| Compound | Space group | Case | Theory | Remark | Result |
|---|---|---|---|---|---|
| gas-phase protolysis Ir(acac)(CO)2 + H2O2 → Ir(OOH)(CO)2 + Hacac | - | Hacac: acetylacetone (enol), acac: acetylacetonate | r2SCAN-D4//ωB97X-D3(BJ) | the same calculation in ωB97M-V missed its lab check on activation energies; the saddle lies below the separated products; part of the path wasn't followed, so the barrier may be higher | activation enthalpy ΔH‡ at 298 K for the singlet pathway from isolated reactants 26.5 kJ mol⁻¹ |
| isolated Sc⁰–Xe⁰ atom pair | - | lowest state identified, negative values mean the xenon end is negative | scalar-relativistic r2SCAN | - | dipole at 3.25 Å internuclear separation 2.26 D; dipole at 3.5 Å internuclear separation 1.71 D; dipole at 3.75 Å internuclear separation 1.22 D |
| amorphous In-Ga-Zn oxide (In:Ga:Zn = 5:1:6) | - | O atom (of a hydroxyl; neighbours Zn at 2.01 Å (which has 4 O), In at 2.17 Å (5 O), Zn at 2.32 Å (5 O); H at 0.990 Å; 0.99 Å from the defect) at interstitial H (charge +1; as a hydroxyl; nearest metals Zn at 2.4 Å, Zn at 2.4 Å, In at 2.5 Å, Zn at 2.8 Å and In at 2.9 Å) | r2SCAN with half a core hole | such values missed their lab check; a learned potential made the glass | E<sub>onset</sub>(with defect) − E<sub>onset</sub>(without defect) for the same atom's O K-edge absorption 2.11 eV; shift of the intensity-weighted mean energy of the O K-edge absorption vs. the same atom with the defect absent 2.04 eV |
| diamond cubic Si | Fd-3m | interstitial Nb, charge +2, spin 3/2, about Td symmetry, nucleus: Si with 4 Si at 2.34 to 2.36 Å, 4.83 Å from the atom with the most spin, mean of 4 alike | PBEsol on HSE06 geometries | sensitive to the k-mesh; rough, as it's sensitive to the k-mesh; the isotropic part lacks core polarization | isotropic HFCC of ²⁹Si -4.28 MHz; ²⁹Si anisotropic HFCC A<sub>aniso</sub> (A∥ = A<sub>iso</sub> + 2A_aniso) -0.97 MHz |
| low-density a-InGaZnO<sub>4</sub> model with ρ = 4.75 g·cm⁻³ | - | Zn atom (bonded to 4 O; 3.48 Å from the defect) at an O vacancy holding one H (charge -1; as H on metal; the missing O was bonded to 1 In, 1 Ga and 1 Zn; nearest metals Zn at 1.6 Å, Ga at 2.0 Å, In at 2.5 Å, Ga at 3.2 Å and Zn at 3.7 Å) | DFT-r2SCAN | such values missed their lab check; a learned potential made the glass; metals trap two of the electrons, and in HSE06 such forms are almost never as stable as charge +1 | ⁶⁷Zn NQCC (C_Q) 32.5 MHz; asymmetry η<sub>Q</sub> of the quadrupole coupling tensor 0.71 |
| SiClN(C(CH3)(NCH3))(CH3) adsorbed on Co/Si-terminated CoSi(100) | - | - | RPBE//rev-vdW-DF2 | the same calculation in rev-vdW-DF2 missed its lab check | formation energy with respect to gaseous CH<sub>4</sub>, NH<sub>3</sub>, SiH<sub>4</sub>, HCl and H<sub>2</sub> 3.95 eV |
| Ir | Fm-3m, no. 225 | B<sub>i</sub> migration, rate-limiting transition state for 3D diffusion, B adjacent to 4 Ir | DFT-r2SCAN | - | energy ħω of the lower of the two B modes transverse to the diffusion path (frozen lattice) 103 meV; higher B vibrational frequency ħω normal to the jump path in a rigid host lattice 104 meV |
| clean Ru(0001) | - | reaction Ru(tmm)(CO)3 → C7H5O3Ru* + H* (by C-H scission; Ru(tmm)(CO)3 = tricarbonyl(trimethylenemethane)ruthenium) at a full inhibitor layer of bis(dimethylamino)dimethylsilane (bound by SiMe2(NMe2)2 → SiC6H17N2* + ½ H2; 1.9 per nm²), 1.57 nm² periodic slab model | r2SCAN+rVV10 | not checked against measurements; the inhibitors move aside, over an unknown barrier | final-state energy with products adsorbed, relative to reactants at infinite separation -0.39 eV |
| an O vacancy with added 2 H near the interface of amorphous Al2O3 on amorphous InGaZn4O7 | - | 1.9 Å into the amorphous Al2O3 from interface 1 | DFT-r2SCAN | one site in one model; the passivant doesn't stay bonded at the defect; its depth differs with its charge; this method missed its lab check | O–H bond length in charge state +4 0.990 Å; harmonic-approximation O-H stretch wavenumber ν̃ at q = +4 3228 cm⁻¹; anharmonic O–H stretch-mode frequency at charge state +4 2892 cm⁻¹; harmonic ν(O-D) at q = +4 2350 cm⁻¹; anharmonic O-D stretching frequency, charge state +4 2174 cm⁻¹ |
| freestanding (011)-oriented monoclinic HfO<sub>2</sub> (P21/c) thin film with a thickness of 8 cation layers | - | each surface carrying 3 added HF per 37 Å² | r2SCAN+rVV10 | not checked against measurements | average Bader charge on the cations of cation plane 1, counting inwards from the surface (mean of the two sides) 2.71 e; average Bader charge on the cations of cation plane 2, counting inwards from the surface (mean of the two sides) 2.66 e; average Bader charge on the cations of cation plane 3, counting inwards from the surface (mean of the two sides) 2.65 e; average Bader charge on the cations of cation plane 4, counting inwards from the surface (mean of the two sides) 2.65 e |
| tetragonal (P42/nmc) Hf0.5Zr0.5O2 with La on 3.12% of the cation sites and Ta on 3.12% of the cation sites | - | stress-free, one quasi-random Hf15Zr15LaTaO64 cell | r2SCAN+rVV10 | not checked against measurements | minimum pseudocubic lattice parameter 5.080 Å; intermediate pseudocubic lattice parameter 5.084 Å; longest pseudocubic lattice constant 5.211 Å |
| RhF<sub>6</sub>(g) + 3 HCOOH(g) → Rh(s) + 3 CO<sub>2</sub>(g) + 6 HF(g) | - | - | RPBE//rev-vdW-DF2 | this method missed its lab check, putting depositions too far uphill | ΔE<sub>el</sub> for the reaction -7.70 eV; Δ<sub>r</sub>G at 200 °C, p<sub>i</sub> = 1 bar for every gas -11.04 eV; Δ<sub>r</sub>G at 300 °C, p<sub>i</sub> = 1 bar for every gas -11.70 eV; Δ<sub>r</sub>G at 400 °C, p<sub>i</sub> = 1 bar for every gas -12.36 eV |
| α-Al<sub>2</sub>O<sub>3</sub> | - | directionally averaged | PBEsol (partly with r2SCAN force constants) + Boltzmann transport (3- and 4-phonon scattering) | not checked against measurements | lattice thermal conductivity κ<sub>pure</sub> at 300 K (no phonon-isotope scattering) 36.5 W m⁻¹ K⁻¹ |
| O-vacancy defect in amorphous In<sub>2</sub>O<sub>3</sub> | - | site-averaged | DD-PBE0 | a learned potential made the glass; may be too deep; leaves out levels buried in the valence band, so may be too shallow; some of its traps are shallow in r2SCAN, and may ionise in a larger cell | filled KS defect level vs. CBM, q = 0 -1.23 eV |
| O out-diffusion at Si-terminated CoSi<sub>2</sub>(111) | - | oxygen at 2.0 atoms/nm², resurfacing from the most favorable site at most 2.58 Å deep to the most favorable surface site | RPBE + harmonic transition-state theory on rescaled rev-vdW-DF2 geometries and vibrations | not checked against measurements; the thin clean slab is slightly more stable with its upper planes slid | log₁₀(k/s⁻¹) at 200 °C 6.1; log₁₀(k/s⁻¹) at 300 °C 7.3; log₁₀(k/s⁻¹) at 400 °C 8.2 |
| CoCl<sub>2</sub>(10-14) with one added CoCl<sub>2</sub> unit | - | reaction Co* + 2 Cl* + Hacac(g) → CoCl(acac)(g) + HCl(g) at the added Co atom (originally bonded to 4 Cl), in-plane supercell area: 1.49 nm2 | r2SCAN+rVV10 | this method missed its lab check on which materials etch | overall reaction energy, normalized per atom removed 1.02 eV |
| isolated S⁰–Br⁰ atom pair | - | lowest electronic state found, head-on collision, vs. center-of-mass energy | scalar-relativistic r2SCAN | not checked against measurements | minimum internuclear distance at a collision energy of 1 eV 1.683 Å; minimum internuclear distance at a collision energy of 3 eV 1.616 Å; minimum internuclear distance at a collision energy of 10 eV 1.471 Å; minimum internuclear distance at a collision energy of 30 eV 1.277 Å; minimum internuclear distance at a collision energy of 100 eV 1.013 Å; minimum internuclear distance at a collision energy of 300 eV 0.747 Å |
| 78° (1 -2 4)/(-1 0 1) asymmetric grain boundary in FeB-type TiSi | - | - | DFT-r2SCAN | a lower structure may exist | excess volume per area, ΔV/A 0.22 Å; shortest Si–Si interatomic distance 2.31 Å; shortest Si-Ti contact 2.45 Å; shortest Ti–Ti interatomic distance 2.71 Å |
| Si<sub>0.5</sub>Ge<sub>0.5</sub>(001)-(2×1) at the Si in-plane lattice parameter (ε = −2.0%), otherwise clean | - | reaction SiCl3* → SiCl2* + Cl* (decomposition of an adsorbed fragment; the group's Cl moves to a surface Si atom that is two bonds from its site, and its Si atom bonds to a surface Ge atom that is two bonds from its site) at the two atoms of one dimer (Si-SiCl3 and Si-Cl), 2.36 nm² simulation cell | r2SCAN+rVV10 | this method missed its lab check on barriers; a state with two lone dangling bonds may have a lower, spin-polarized form; one random arrangement of the alloy; the reference surface relaxed to a lower form | energy barrier 0.72 eV; reverse reaction barrier 0.89 eV |
| amorphous MoO3 with 4.1 OH per nm² (a model of molybdenum's native oxide) | - | reaction O-H* + Ru(tmm)(CO)3 → O-Ru(CO)3(tmm·H)* (Ru(tmm)(CO)3 = tricarbonyl(trimethylenemethane)ruthenium) at a full inhibitor layer of 3-hexyne (bound by hexyne + H* → C6H11*; 2.7 per nm²), less one molecule per cell,, 1.46 nm² cell, gas at 10 Pa | transition-state theory on HSE06-D3(BJ)//r2SCAN+rVV10 | not checked against measurements; a surface atom is drawn up, over an unknown barrier; an unconfirmed saddle; one patch of a glass that a learned potential made; the product can fall back, so it assumes a further step that takes 1 s; with estimated vibrations | log10 of the net rate per site in s⁻¹ at 150 °C, ignoring competing reactions -12.2; log10 of the net rate per site in s⁻¹ at 250 °C, ignoring competing reactions -10.6; log10 of the net rate per site in s⁻¹ at 350 °C, ignoring competing reactions -10.9 |
| a free-standing (100) film of 6 cation layers cut from β (C2/m) Ga2O3 | - | indexed on a 12.2 × 3.0 × 5.8 Å cell, 2×1 cell, with 2 × (O replaced by 2 F) on each face per 35 Å² cell | one-shot HSE06 on r2SCAN+rVV10 orbitals and geometries | not checked against measurements | γ<sub>surf</sub> (mean of both faces, relative to the crystal and free HF and H2O at 0 K) 0.2 J/m²; energy relative to the bulk β (C2/m) phase and free HF and H2O at 0 K 41.4 meV per cation; reaction energy relative to the bare film per O replaced by 2 F, consuming HF and releasing H<sub>2</sub>O (negative if favorable) -0.345 eV; ΔIP vs. bare film (bulk VBM reference, mean of both surfaces) 2.03 eV |
| exit-channel complex of the gas-phase MoO<sub>2</sub>F<sub>2</sub> + AlH(CH<sub>3</sub>)<sub>2</sub> → MoH(O)<sub>2</sub>F + Al(CH<sub>3</sub>)<sub>2</sub>F ligand exchange | - | S = 0 | PBE0-D3(BJ)//ωB97X-D3(BJ) | not checked against measurements | ΔH(298 K) relative to separated reactants -171.7 kJ mol⁻¹ |
| (2×1)-reconstructed Ge(100) surface with each dimer capped by one OH and one H and all OH on the same side of the row | - | cell's unreacted Ge-H bonds (3, held in place) around the step O-H* + MoO2Cl2 → O-MoO2Cl* + HCl, slab model with a cell area of 1.3 nm² | PBEsol Born charges | not checked against measurements; the product may have lower forms; rough, from few k-points | total IR intensity of their stretching modes after the reaction step (electric field normal to the surface) 39 km/mol |
| a free-standing (111) film of 5 cation layers cut from polar orthorhombic (Pca21) Hf0.5Zr0.5O2 | - | polar axis c, Hf and Zr in alternate planes, with 2 × (O replaced by 2 F) on each face per 45 Å² cell | r2SCAN+rVV10 | not checked against measurements | average cation Bader charge in cation layer 1 (counted from the positive polar surface) 2.69 e; average cation Bader charge in cation layer 2 (counted from the positive polar surface) 2.67 e; average cation Bader charge in cation layer 3 (counted from the positive polar surface) 2.67 e; average cation Bader charge in cation layer 4 (counted from the positive polar surface) 2.68 e; average cation Bader charge in cation layer 5 (counted from the positive polar surface) 2.70 e |